Simulation summary

CdHgSTe (R3m) (-3.6% biaxial strain in the (10-10) plane, other dimensions held) was studied in PBEsol (remark: without LO-TO splitting), where its highest zone-center phonon equals 303 cm⁻¹.
Within r²SCAN, TaVW2 (Imm2) (on the lattice of TaNbW2) is found to have a phonon-limited resistivity at 300 K of 14.4 μΩ cm.
BeZn3Se2Te2 (Pmm2) (at 1.5 GPa) was studied in HISS+SOC, where its calculated smallest direct gap equals 2.605 eV.
Mn2CrSn (F-43m) was studied in optB88-vdW (remark: doubtful), where its volume equals 14.3 Å³ per atom.
Within HSE06, Ag3AuTeSe (R3) is found to have a lowest optical phonon at the zone centre (negative if imaginary) of 42.90 cm⁻¹.
Within BLYP, YRu2RhB2 (Cmmm) is found to have a formation energy of -0.53 eV per atom.
SrCaMnSeO6 (I-4) was studied in PBEsol (remark: not the ground state), where its volume equals 11.3 Å³ per atom.
Within PBEsol, RbCsI2O6 (Pm) is found to have a static dielectric constant of 8.3.
Within PBEsol, BaMg3C4N8 (R-3m) is found to have a mean electronic relative permittivity of 3.517, a long-wavelength refractive index (mean over directions) of 1.875 and a birefringence (extraordinary less ordinary index) of 0.480.
Within MS0, Ga2Al2BP5 (R3m) is found to have an electron effective mass of 0.26 electron masses.
La4InAgS8 (F-43m) was studied in r²SCAN, where its hole mass (harmonic mean over directions) equals 1.745 m_e, its highest zone-centre vibration of the computed cell equals 312.3 cm⁻¹ and its energy of mixing from La5AgS8 and In5AgS8 in the F-43m structure equals 21.06 meV/atom.
Within PET-MAD-S 1.6 (machine-learned potential), AgCuIn2Se4 (I-4) (at 4 GPa) (remark: without LO-TO splitting) is found to have a highest zone-center phonon of 228 cm⁻¹.